Calculated properties

## a-InGaZnO4 cooled at a rate of 3 × 10¹² K/s, H atom (neighbours In at 1.81 Å (which has 4 O), Zn at 1.85 Å (4 O); nearest O at 2.48 and 2.63 Å) at an O vacancy holding two H (charge 0; as two H on metals; the missing O was bonded to 3 Ga; nearest metals Ga at 1.6 Å, Ga at 2.1 Å, Ga at 2.8 Å, Ga at 2.9 Å and Zn at 3.3 Å)
HSE06 on r2SCAN geometries results
remark: such values missed their lab check, which had only other elements; a learned potential made the glass; includes a lasting rearrangement of the glass
C_Q (e²qQ/h) of ²H: 0.067 MHz
EFG asymmetry parameter η: 0.05